First-principles data

When YScO3 (P2/m) is calculated with DFT-LDA (remark: doubtful: it includes the strain energy of another functional's geometry), the heat of formation is -3.84 eV per atom.